DFT results

[MACE-MPA-0 (machine-learned potential)] moncheite (platinum ditelluride), -0.5% biaxial strain in the (10-10) plane: energy relative to the unstrained cell = 0.359 meV/atom, mean in-plane stress, positive in tension = -0.448 GPa
[DFT (PBEsol)] thortveitite-type indium digermanate (C2/m, monoclinic), +3% biaxial strain in the (001) plane, other dimensions held (remark: doubtful): energy relative to the unstrained cell = 20.53 meV/atom
[DFT-LDA] Ge₂P₂Te, isolated sheet, +1.2% biaxial strain in its plane: energy relative to the unstrained cell = 3.490 meV/atom, mean in-plane stress, positive in tension = 1.940 N/m
[PET-MAD-S 1.6+D3(BJ) (machine-learned potential)] ordered Hf₀.₇₅Zr₀.₂₅S₁.₅Se₀.₅ (Pm, monoclinic), +4.5% biaxial strain in the (001) plane, other dimensions held: energy relative to the unstrained cell = 42.45 meV/atom, mean in-plane stress, positive in tension = 6.032 GPa
[rVV10] ordered W₀.₅Mo₀.₅S₃ (Amm2, orthorhombic), +4.5% biaxial strain in the (001) plane, other dimensions held: energy relative to the unstrained cell = 33.99 meV/atom, mean in-plane stress, positive in tension = 3.991 GPa
[PET-OMAD-S+D3(BJ) (machine-learned potential)] In₃Ga₂AlAs₆ (P4̄m2, tetragonal), +2.4% uniaxial strain along [100]: energy relative to the unstrained cell = 3.511 meV/atom, uniaxial stress, positive in tension = 1.869 GPa
[DFT (PBE)] rhombohedral barium metatitanate, -1.5% biaxial strain in the (0001) plane: energy relative to the unstrained cell = 5.537 meV/atom, mean in-plane stress, positive in tension = -4.477 GPa
[MACE-MPA-0 (machine-learned potential)] barium monoferrite (BaFe2S4) (I4/m), +2.4% biaxial strain in the (001) plane: energy relative to the unstrained cell = 5.245 meV/atom, mean in-plane stress, positive in tension = 1.588 GPa